Computed values

PBE run on AlGaO3 in R3c, +2.4% biaxial strain in the (0001) plane finished: directionally averaged hole effective mass (harmonic mean) = 1.902 mₑ, strain energy = 16.01 meV/atom, mean in-plane normal stress in the tension-positive convention = 11.12 GPa